Calculated properties

In2GaF5 in I4mm
functional: r2SCAN+rVV10
average Bader volume of In: 29.6 Å³
average Bader volume of Ga: 7.8 Å³
average Bader volume of F: 15.7 Å³

RbPTeSe3 in #12
functional: r2SCAN+rVV10
average Bader volume of Rb: 27.3 Å³
average Bader volume of P: 14.6 Å³
average Bader volume of Te: 36.1 Å³
average Bader volume of Se: 32.3 Å³

RhPdB in Fdd2
functional: DFT-r2SCAN
average Bader volume of Rh: 14.3 Å³
average Bader volume of Pd: 15.1 Å³
average Bader volume of B: 6.8 Å³

thenardite-type Ag2SO4
functional: DFT-r2SCAN
average Bader volume of Ag: 18.6 Å³
average Bader volume of S: 3.6 Å³
average Bader volume of O: 13.8 Å³

FrSnAs in #186
functional: r2SCAN+rVV10
average Bader volume of Fr: 41.5 Å³
average Bader volume of Sn: 34.4 Å³
average Bader volume of As: 33.1 Å³

ZrSn2F8 in #12
functional: r2SCAN+rVV10
average Bader volume of Zr: 9.7 Å³
average Bader volume of Sn: 18.7 Å³
average Bader volume of F: 12.7 Å³

MgTiN2 in #62
functional: DFT-r2SCAN
average Bader volume of Mg: 4.8 Å³
average Bader volume of Ti: 8.0 Å³
average Bader volume of N: 16.5 Å³

Zr6AlTe2 in #189
functional: DFT-r2SCAN
average Bader volume of Zr: 19.0 Å³
average Bader volume of Al: 22.7 Å³
average Bader volume of Te: 31.1 Å³

CoNb2O6 in #12
functional: r2SCAN+U
average Bader volume of Co: 10.3 Å³
average Bader volume of Nb: 9.5 Å³
average Bader volume of O: 13.6 Å³

Ag4InGa in C2/m
functional: DFT-r2SCAN
average Bader volume of Ag: 18.9 Å³
average Bader volume of In: 19.5 Å³
average Bader volume of Ga: 16.6 Å³

Ca3Ag2Au2 in #65
functional: DFT-r2SCAN
average Bader volume of Ca: 14.9 Å³
average Bader volume of Ag: 34.3 Å³
average Bader volume of Au: 28.7 Å³

Na2LiBr3 in Immm
functional: r2SCAN+rVV10
average Bader volume of Na: 9.2 Å³
average Bader volume of Li: 4.2 Å³
average Bader volume of Br: 40.2 Å³